r2SCAN meta-GGA gives Mg3Ir (P63cm, no. 185) a critical temperature for superconductivity with Coulomb parameter μ* = 0.10 of 0.00 K and a critical temperature for superconductivity with Coulomb parameter μ* = 0.16 of 0.00 K.
DFT (PBEsol) gives Pt6Si5 (P21/m) a critical temperature for superconductivity with Coulomb parameter μ* = 0.10 of 0.00 K and a critical temperature for superconductivity with Coulomb parameter μ* = 0.16 of 0.00 K.
r2SCAN meta-GGA gives ScNi6P4 (P-6m2, no. 187) a critical temperature for superconductivity with Coulomb parameter μ* = 0.10 of 0.15 K and a critical temperature for superconductivity with Coulomb parameter μ* = 0.16 of 0.00 K.
PBEsol + spin-orbit coupling gives ThNi2H2 (P6/mmm, no. 191) a critical temperature for superconductivity with Coulomb parameter μ* = 0.10 of 1.3 K and a critical temperature for superconductivity with Coulomb parameter μ* = 0.16 of 0.35 K.